Simulation summary

Task: estimate the r2SCAN result for defect chalcopyrite CdAl2Se4 (I-4).
Answer: heat of formation -0.97 eV per atom

Task: estimate the r2SCAN result for Ga2 Ni2 Si1 (P-3m1).
Answer: heat of formation -0.40 eV per atom

Q: What does r2SCAN give for HP-LaPtSn?
A: The heat of formation is -1.16 eV per atom.

Task: estimate the rev-vdW-DF2 result for La1 N2 (C2/c).
Answer: heat of formation -1.07 eV per atom

Task: estimate the r2SCAN+rVV10 result for Mg2 O8 Ti3 (P31c).
Answer: heat of formation -3.26 eV per atom

Task: estimate the HSE06+D3 result for Br2 Rh1 Th2 (R-3m).
Answer: heat of formation -1.38 eV per atom

Task: estimate the r2SCAN result for Br1 Gd1 Te1 (Pmmn).
Answer: heat of formation -1.86 eV per atom

Task: estimate the r2SCAN+rVV10 result for Ag2 La1 Sb2 (Cmcm).
Answer: heat of formation -0.65 eV per atom

Task: estimate the r2SCAN result for Li4YGe2 (P42/mnm).
Answer: heat of formation -0.53 eV per atom

Task: estimate the r2SCAN result for Cu3 H2 Sn3 Zr3 (P-62m).
Answer: heat of formation -0.35 eV per atom

Q: What does r2SCAN give for Ag2NiO2 (C2/m)?
A: The heat of formation is -0.64 eV per atom.

Task: estimate the r2SCAN result for Sr2ZnOsO6 (P21/c).
Answer: heat of formation -2.15 eV per atom